{"compound": "hexagonal Ni6Ge2As", "space_group": "P-62m", "method": "r2SCAN meta-GGA", "plasma energy ħω_p [eV]": 3.92, "root mean square (RMS) electron velocity on the Fermi surface [×10⁵ m/s]": 5.70, "resistivity–mean free path product (ρλ) [×10⁻¹⁶ Ω m²]": 19.1, "minimum unscreened plasma frequency [eV]": 3.72, "maximum plasma energy ħω_p [eV]": 4.01, "product of resistivity and electron mean free path along the most favourable axis [×10⁻¹⁶ Ω m²]": 17.5}
{"compound": "monoclinic Ga7Al3", "space_group": "C2/m", "method": "r2SCAN meta-GGA", "calculated electronic band gap [eV]": 0.00}
{"compound": "orthorhombic Ba2Pd2Zn", "space_group": "Immm", "method": "r2SCAN meta-GGA", "closest Pd–Zn contact distance [angstrom]": 2.66, "closest Ba–Pd contact distance [angstrom]": 3.34}
{"compound": "orthorhombic Ce4AsP3", "space_group": "Pmmm", "method": "HSE06 hybrid DFT", "calculated electronic band gap [eV]": 0.00}